Calculated properties

1. clean surface of InGaZnO4 in the amorphous phase, C atom (bonded to 3 C and Ru; one of 2 alike) of intact adsorbed Ru(EtCp)2, coverage 0.86 per nm²: PBEsol ΔSCF on r2SCAN+rVV10 geometries (remark: its lab check passed, but had no case like this; one small patch, and a learned potential made the glass; a bond of the surface opens) C 1s binding energy (referenced to the vacuum level of the adsorbate-free surface, calibrated to one measured line) 291.41 eV
2. HCl adsorbed on bare MgO(100), coverage 0.71 per nm², reacted: split into Cl (on Mg) and H (on O), 1 Cl-H bond opened: r2SCAN+rVV10 (remark: not checked against measurements) ΔE_ads, reactive, from the gas phase (exothermic < 0) -1.37 eV
3. α-cristobalite SiO2(101) slab terminated by 4.9 single Si–OH groups per nm² of surface, etch step (*O)3SiBr + H2O(g) → (*O)3Si(OH) + HBr(g) (H2O replacing Br), 1.63 nm² cell: r2SCAN+rVV10 (remark: so low a frequency is only rough) transition-state imaginary frequency ν‡ (lower limit) 14 cm⁻¹
4. a Si dangling bond (backed by three O) with added F near the interface of nitrided SiO2 on Si(001), 5.9 Å into the amorphous SiO2 from interface 1: r2SCAN (remark: one site in one model; the site was built around H, so may be tight; a lower structure may be missing; not checked against measurements) energy required to remove the F atom to a free neutral atom at fixed defect charge 0 6.81 eV, dissociation energy to release a free F atom with the Fermi level at the VBM of Si (positive if bound) 6.81 eV, binding energy E_b with respect to a free F atom (E_F at Si mid-gap, E_b > 0 if bound) 6.81 eV, BE relative to gas-phase atomic F (E_C − E_F = 0 in Si, positive = favorable binding) 6.81 eV
5. tetragonal P42/nmc Hf0.5Zr0.5O2 with Sr substituting 6.25% of the cation sites and charge-compensating vacancies on 3.12% of the O sites, stress-free, one quasi-random Hf15Zr15Sr2O62 cell: r2SCAN+rVV10 (remark: the tetragonal cell is distorted, and is tetragonal only on average) average Bader charge of Sr 1.60 e, average Bader charge of Hf 2.73 e, average Bader charge of Zr 2.69 e, average Bader charge of O -1.36 e
6. the reaction tmm* → CH2C(CH)CH2* + H* on Ru(0001), tmm: trimethylenemethane: rev-vdW-DF2 C–H distance in the transition state, breaking bond 1.60 Å, magnitude of the imaginary frequency at the transition state in the rigid-slab approximation 811 cm⁻¹, net Bader charge on the adsorbate in the activated complex -0.57 e, ZPE(TS) − ZPE(reactant state) -0.18 eV
7. substitutional ruthenium on an tantalum site in a-Cu50Ta50, mean over sites: RPBE on r2SCAN geometries (remark: the same calculation in r2SCAN missed its lab check; a learned potential made the glass; only 2 sites gave a value; sites were chosen for an easy hop of the host's atom) ΔE_a vs Ta self-diffusion, vacancy hop (barrier difference − binding) 0.85 eV
8. conversion of adsorbed RhCl(PF3)2 and adsorbed AlH2 into adsorbed Rh(PF3)2 and adsorbed AlH2Cl on Al/Rh-terminated RhAl(110): r2SCAN+rVV10//rev-vdW-DF2 (remark: this method puts whole depositions too far uphill) energy change of the surface reaction, each species adsorbed on its own -1.55 eV